Computed values

## AlPSe2S2 [P222]
r2SCAN+rVV10 results
energy separation between the two highest valence bands: 0.80 eV